{"compound": "Sr2ZnO3", "space_group": "Pnma", "method": "DFT-r2SCAN", "single-crystal elastic constant C44 [GPa]": 51.8, "single-crystal elastic constant C55 [GPa]": 59.5, "single-crystal elastic constant C66 [GPa]": 59.3}
{"compound": "ZrAuSb2", "space_group": "Amm2", "method": "DFT-r2SCAN", "remark": "elastically unstable", "single-crystal elastic constant C44 [GPa]": -6.3, "single-crystal elastic constant C55 [GPa]": 0.7, "single-crystal elastic constant C66 [GPa]": 70.3}
{"compound": "Mn4OF8", "space_group": "Cc", "method": "r²SCAN+U", "single-crystal elastic constant C11 [GPa]": 64.8, "single-crystal elastic constant C12 [GPa]": 31.8, "single-crystal elastic constant C13 [GPa]": 27.0, "single-crystal elastic constant C22 [GPa]": 45.6, "single-crystal elastic constant C23 [GPa]": 7.6, "single-crystal elastic constant C33 [GPa]": 74.6}
{"compound": "La2Zn3In3", "space_group": "Pmmm", "method": "DFT-r2SCAN", "single-crystal elastic constant C11 [GPa]": 95.4, "single-crystal elastic constant C12 [GPa]": 37.8, "single-crystal elastic constant C13 [GPa]": 34.1, "single-crystal elastic constant C22 [GPa]": 79.4, "single-crystal elastic constant C23 [GPa]": 44.8, "single-crystal elastic constant C33 [GPa]": 78.6}
{"compound": "Mn3 Pt1", "space_group": "P-4m2", "method": "DFT-r2SCAN", "single-crystal elastic constant C11 [GPa]": 162, "single-crystal elastic constant C12 [GPa]": 125, "single-crystal elastic constant C13 [GPa]": 85.0, "single-crystal elastic constant C33 [GPa]": 183, "single-crystal elastic constant C44 [GPa]": 96.6, "single-crystal elastic constant C66 [GPa]": 112}
{"compound": "C2HAgN4O2", "space_group": "P2_1/c", "method": "r²SCAN+rVV10", "single-crystal elastic constant C44 [GPa]": 13.3, "single-crystal elastic constant C55 [GPa]": 6.4, "single-crystal elastic constant C66 [GPa]": 5.4, "single-crystal elastic constant C15 [GPa]": -0.4, "single-crystal elastic constant C25 [GPa]": -2.7, "single-crystal elastic constant C35 [GPa]": 8.6}
{"compound": "Ag4 Al3 Y2", "space_group": "Fmmm", "method": "DFT-r2SCAN", "remark": "elastically unstable", "single-crystal elastic constant C44 [GPa]": 56.6, "single-crystal elastic constant C55 [GPa]": -27.5, "single-crystal elastic constant C66 [GPa]": 55.0}
{"compound": "C1 Si2 Y6", "space_group": "P2_1/c", "method": "DFT-r2SCAN", "single-crystal elastic constant C11 [GPa]": 97.7, "single-crystal elastic constant C12 [GPa]": 40.2, "single-crystal elastic constant C13 [GPa]": 39.3, "single-crystal elastic constant C22 [GPa]": 98.9, "single-crystal elastic constant C23 [GPa]": 55.9, "single-crystal elastic constant C33 [GPa]": 104}